Simulation summary

In the lab, HfSi2 (Cmcm) shows a work function of 4.51 eV (298 K). We ran PBE on the (0 0 1) facet of C49 HfSi2 (5.5 Å thick film) and found that its vacuum work function is 4.4 eV.
When the (1 0 0) facet of CeRuPO (#129) (7.9 Å thick film) is calculated with PBEsol, the surface energy σ is 1.8 J/m^2.